Simulation summary

At the r2SCAN+rVV10 level, a surface F atom (bonded to Hf; accepting an H bond from O; 1.6 Å below the adsorbate-free surface's top heavy atom) beside intact adsorbed iPrOH on amorphous HfO2 with 6.7 F per nm² (coverage 0.84 per nm²) (remark: one small patch, and a learned potential made the glass; the surface is metastable, as it has a lower form; a bond of the surface opens) shows a bond length F-Hf of 1.98 Å and a hydrogen-bond length from H to its acceptor (accepted from O) of 1.67 Å.